Q: What does DFT-PBEsol give for Sc substituting for Ca in CaPd6Bi (P4/mmm) (1 in 4)?
A: The density of states within about 0.4 eV of the Fermi level is 0.530 states/eV per atom.

Q: What does DFT-r2SCAN give for Ni2Ti (#194)?
A: The density of states within about 0.4 eV of the Fermi level is 1.278 states/eV per atom.

Q: What does DFT-PBEsol give for bismuth substituting for indium in D019 InTi3 (#194) (1 in 6)?
A: The density of states within about 0.4 eV of the Fermi level is 1.208 states/eV per atom.

Q: What does GFN1-xTB (tight binding) give for WNb2TaS8 (#25) (remark: doubtful: it relaxed to a cell whose proportions differ from the given one's by over 8%)?
A: The density of states within about 0.4 eV of the Fermi level is 0.681 states/eV per atom.

Task: estimate the optPBE-vdW result for InPdU (#189).
Answer: density of states within about 0.4 eV of the Fermi level 1.998 states/eV per atom, spin polarisation near the Fermi level 69.40 % and largest spin moment on one atom 2.211 μB
As measured, it has an ordered moment of 1.5 μB (ZrNiAl type, single crystal, for U, square-up +-++- structure below 8.5 K, neutron diffraction).

Task: estimate the vdW-DF3-opt1 result for yttrium substituting for niobium in IrNb (#123) (1 in 16).
Answer: density of states within about 0.4 eV of the Fermi level 0.832 states/eV per atom

Task: estimate the HSEsol result for Sc4TeSe (P21/m).
Answer: density of states within about 0.4 eV of the Fermi level 0.741 states/eV per atom

Q: What does DFT-PBEsol give for Sc2Pt11AuIn2 (I4/mmm)?
A: The density of states within about 0.4 eV of the Fermi level is 0.538 states/eV per atom.

Task: estimate the DFT-HSE06 result for In substituting for Al (12-fold site) in UFe4Al8 (C2/m) (1 in 16).
Answer: density of states within about 0.4 eV of the Fermi level 0.351 states/eV per atom, spin polarisation near the Fermi level -22.29 %, net spin moment of the cell 21.12 μB and largest spin moment on one atom 2.534 μB

Task: estimate the MVS result for Al5Ru (#140).
Answer: density of states within about 0.4 eV of the Fermi level 0.402 states/eV per atom

Task: estimate the DFT-r2SCAN result for Sr2Pt3AgAl4 (P-4m2).
Answer: density of states within about 0.4 eV of the Fermi level 0.505 states/eV per atom

Task: estimate the DFT-HSE06 result for Ni substituting for Au in Hf4Pt3Au (Pm) (1 in 4).
Answer: density of states within about 0.4 eV of the Fermi level 0.490 states/eV per atom